Computed values

formula & system & method & remark & binding energy of occupied level 28, counted from the highest, with levels of like energy grouped [eV] \\
\hline
gaseous SiH2F(NsBu2) & name: (di-sec-butylamino)fluorosilane & G0W0@ωB97X-D3(BJ)//ωB97X-D3(BJ) & not checked against measurements & 36.4 \\